substitutional Co on the Al site at the Σ5(210)[001] symmetric tilt grain boundary of CsCl-type RuAl, 0.84 solute atoms per nm²; LDA + Landauer transport (remark: the same calculation in r2SCAN missed its lab check on pure metals' clean boundaries; what a magnetic solute adds depends strongly on the functional; the functionals differ on the solute's moment; may not be converged); specific resistance of one spin channel alone (spin up) 3.54 fΩ m²; specific resistance of one spin channel alone (spin down) 3.42 fΩ m²
(21-31) twin boundary in hcp ruthenium containing manganese impurities, substituting for Ru, 1.07 solute atoms per nm²; r2SCAN + Landauer transport (remark: this method missed its lab check on pure metals' clean boundaries; what a magnetic solute adds depends strongly on the functional; may not be converged); specific resistance of one spin channel alone (spin up) 1.57 fΩ m²; specific resistance of one spin channel alone (spin down) 1.64 fΩ m²
Co at the Σ9 (114)[1-10] symmetric tilt grain boundary in fcc Rh, substituting for Rh, 0.82 solute atoms per nm²; r2SCAN + Landauer transport (remark: this method missed its lab check on pure metals' clean boundaries; what a magnetic solute adds depends strongly on the functional; may not be converged); specific resistance of one spin channel alone (spin up) 0.869 fΩ m²; specific resistance of one spin channel alone (spin down) 0.852 fΩ m²
the L10 TiAl(101) / 7.2 F atoms per nm² / L10 TiAl(101) junction, listed from the bottom up, close-packed rows parallel, the two leads aligned; PBEsol + Landauer transport (remark: the same calculation in r2SCAN missed its lab check on sharp joins of pure metals; an idealized interface; its magnetic state is unsure); specific resistance of one spin channel alone (spin up) 4.98 fΩ m²; specific resistance of one spin channel alone (spin down) 4.98 fΩ m²
MnP-type NiSi (111) twin boundary with Mn in place of Si, 0.88 solute atoms per nm²; LDA + Landauer transport (remark: the same calculation in r2SCAN missed its lab check on pure metals' clean boundaries; the solute hardly binds there; the solute's site lies off the boundary plane; what a magnetic solute adds depends strongly on the functional; may not be converged); specific resistance of one spin channel alone (spin up) 3.01 fΩ m²; specific resistance of one spin channel alone (spin down) 3.00 fΩ m²
Mn solute at the bcc Mo Σ7 (321)[-111] STGB, substituting for Mo, 2.69 solute atoms per nm²; r2SCAN + Landauer transport (remark: this method missed its lab check on pure metals' clean boundaries; the solute changed the boundary's structure; the functionals differ widely on the added resistance; what a magnetic solute adds depends strongly on the functional; the functionals differ on the solute's moment; may not be converged); specific resistance of one spin channel alone (spin up) 1.89 fΩ m²; specific resistance of one spin channel alone (spin down) 1.89 fΩ m²
Mn substituting for Al at the Σ5 (310)[001] symmetric tilt grain boundary in θ-CuAl2, 1.1 solute atoms per nm²; r2SCAN + Landauer transport (remark: this method missed its lab check on pure metals' clean boundaries; may include another fault beside the boundary; what a magnetic solute adds depends strongly on the functional; may not be converged); specific resistance of one spin channel alone (spin up) 1.14 fΩ m²; specific resistance of one spin channel alone (spin down) 1.15 fΩ m²
Co on the Ni site at the Σ3 (111)[1-10] symmetric tilt grain boundary of CsCl-type NiAl, 7.04 solute atoms per nm²; PBEsol + Landauer transport (remark: the same calculation in r2SCAN missed its lab check on pure metals' clean boundaries; what a magnetic solute adds depends strongly on the functional; the functionals differ on the solute's moment; may not be converged; its magnetic state is unsure); specific resistance of one spin channel alone (spin up) 1.84 fΩ m²; specific resistance of one spin channel alone (spin down) 1.84 fΩ m²
Ti at the Σ5(001) twist GB in fcc Cu, substituting for Cu, 1.56 solute atoms per nm²; r2SCAN + Landauer transport (remark: this method missed its lab check on pure metals' clean boundaries; what a magnetic solute adds depends strongly on the functional; the functionals differ on the solute's moment; may not be converged); specific resistance of one spin channel alone (spin up) 0.968 fΩ m²; specific resistance of one spin channel alone (spin down) 0.686 fΩ m²
Mn segregated at the fcc Ir Σ5 (310)[001] symmetric tilt GB, substituting for Ir, 1.07 solute atoms per nm²; LDA + Landauer transport (remark: the same calculation in r2SCAN missed its lab check on pure metals' clean boundaries; what a magnetic solute adds depends strongly on the functional; may not be converged); specific resistance of one spin channel alone (spin up) 1.57 fΩ m²; specific resistance of one spin channel alone (spin down) 1.53 fΩ m²